Calculated properties

compound  case  functional  remark  stable charge state q for E$_F$ anywhere in the In$_{0.5}$Ga$_{0.5}$As band gap [e]
As vacancy complexed with 2 H near the Al$_2$O$_3$/As-terminated In$_{0.5}$Ga$_{0.5}$As(001) heterointerface  top interface Al$_2$O$_3$/In$_{0.5}$Ga$_{0.5}$As(001) with As termination, no. 1, 1.1 Å on the In$_{0.5}$Ga$_{0.5}$As side  TASK  one site in one model; shallow levels aren't counted  1